Calculated properties

r2SCAN run on Cu2ZnO3 (Pmmn), (100) surface, 5.9 Å film finished: surface energy σ = 1.10 J/m2
mBJ run on InGa2Al3Sb2P4 (P1, No. 1) finished: calculated VBM–CBM gap = 1.66 eV
PBEsol run on SrAlNbO5 (C2/c, No. 15), Sn substituting for Al (Sn_{Al}), substituted fraction x = 1/4 finished: total spin moment per cell = 0.925 μB, maximum spin magnetic moment on a single atom = 0.101 μB
PET-OMat-S (machine-learned potential) run on ordered SnS1.5Se0.5, Sb substituting for Se (Sb_{Se}) in a sheet, substituted fraction x = 1/6 finished: substitutional energy = 1.63 eV
HSE06 run on TiTaSb (I4/mmm, No. 139), (001) face, d_slab = 7.1 Å finished: electron work function = 3.52 eV
r2SCAN run on Ba3Sc2BiO9 (P-3m1, No. 164) finished: lattice parameter a = 5.922 Å, lattice constant c = 7.269 Å
WC run on NbW (Cmmm), (010) surface, 6.8 Å film (remark: doubtful: it includes the strain energy of another functional's geometry) finished: surface energy σ = 3.03 J/m2
r2SCAN run on CoPd3Ni4 (I4/mmm, No. 139) finished: cell volume per atom = 12.4 Å^3/atom
HSE06 run on Pd2Au12AlIn (Cmmm) finished: average DOS within approximately ±0.4 eV of the Fermi level = 0.265 states/eV per atom, ΔH_mix relative to PdAu6In (I4/mmm) and PdAu6Al (I4/mmm) = 5.905 meV atom⁻¹
r2SCAN+SOC run on Ca3Co4Ga2 (C2/m, No. 12), (010) face, d_slab = 4.1 Å (remark: doubtful) finished: electron work function = 2.55 eV
PBEsol run on LiCaCoH6 (F-43m, No. 216), (110) face, d_slab = 9.4 Å finished: surface energy σ = 0.62 J/m2
rev-vdW-DF2 run on BaAg2GeS4 (I222, No. 23), neutral Ag on the Ba site (Ag_{Ba}), relative to the pure elements, supercell of 32 atoms (remark: doubtful: it includes the strain energy of another functional's geometry) finished: defect formation enthalpy ΔH_f = 5.52 eV